DFT results

With PBEsol, we obtain for the (010) surface of HfZrO4 (space group Pc) (10.1 Å film) a CBM depth below vacuum of 3.67 eV.

Calculations on the rhombohedral lanthanum gallate(11-20) surface (space group R-3c) (5.6 Å film) with PBE yield a CBM depth below vacuum of 2.94 eV.

With PBEsol+D3, we obtain for an atomically thin sheet of ordered InSe0.5S0.5 (space group P21/m) (2 layers) a CBM depth below vacuum of 4.05 eV.

With PBE+D3(BJ), we obtain for the (100) face of bismuth oxyselenide (Bi2O2Se) (space group I4/mmm) (3.9 Å film) a CBM depth below vacuum of 3.39 eV.

Calculations on the Al2AsBi(11-20) surface (space group R3m) (8.5 Å film) with PBE+D3(BJ) yield a CBM depth below vacuum of 4.01 eV.

With HSE06@PBE, we obtain for the rutile germanium dioxide(100) surface (4.4 Å film) a CBM depth below vacuum of 5.56 eV.

Calculations on the (100) face of silica (SiO2) (space group Pna21) (5.1 Å film) with PBEsol yield a CBM depth below vacuum of 2.75 eV. As measured, SiO2 (phase not stated) has an electron affinity of 0.9 eV.

Calculations on the ferroelectric lithium niobate(11-20) surface (space group R3c) (5.1 Å film) with PBEsol yield a CBM depth below vacuum of 2.80 eV. As measured, LiNbO3 (R3c) has an electron affinity of 1.5 eV.

Calculations on a sheet of Ge2TeSe (space group Pmc21) (3 layers) with rev-vdW-DF2 (remark: doubtful) yield a CBM depth below vacuum of 3.82 eV.

With PBE+D4, we obtain for an atomically thin sheet of gallium(II) sulfide (GaS) (space group P-6m2) (2 layers) a CBM depth below vacuum of 3.85 eV.

Calculations on the Al2Ga3N6Sc(10-10) surface (space group P31m) (14.5 Å film) with HSEsol yield a CBM depth below vacuum of 3.22 eV.

With PBE, we obtain for the monoclinic aluminum niobate(100) surface (space group C2/m) (5.8 Å film) a CBM depth below vacuum of 3.97 eV.

With revPBE+D3(BJ), we obtain for a sheet of In4Se3S (remark: doubtful) a CBM depth below vacuum of 4.01 eV.

Calculations on the (11-20) face of sodium yttrium sulfide (NaYS2) (space group R-3m) (8.0 Å film) with revPBE yield a CBM depth below vacuum of 2.41 eV.

Calculations on the AlMg4Sb(11-20) surface (space group R-3m) (4.7 Å film) with PBEsol yield a CBM depth below vacuum of 3.31 eV.

Calculations on a (10-10) slab of aluminum arsenide (AlAs) (about 14 Å thick) with r2SCAN+rVV10 yield a CBM depth below vacuum of 3.81 eV.